Computed values

We ran DFT (r2SCAN) on an argon interstitial defect in TiAl in P4/mmm (most stable site, Ar next to 1 Al and 4 Ti, host Al displaced off the lattice sites) (remark: run without spin, though r2SCAN would give the crystal moments) and found that its Ar vibrational energy ħω (lowest of three modes, frozen host lattice) is 32 meV, its Ar vibrational energy ħω (middle of three modes, frozen host lattice) is 32 meV and its highest of the three localised-mode energies of argon (frozen host) is 41 meV.